Simulation summary

a mean-field microkinetic model on r2SCAN+rVV10//rev-vdW-DF2 (worse than guessing on published processes) run on thermal ALD of Ir on Ir(100) using Ir(CH2CHCH2)3 and N2H4, doses: 10 Pa for 2 s then 100 Pa for 10 s, with 5 s purges (remark: this model missed its lab check; the model has no sink for the precursor's carbon, so any that stays limits growth; no sign that the precursor is stable; saturation is unsure, as dense layers rebuild the surface) finished: ALD window upper limit (scan range 50–400 °C) = 400 °C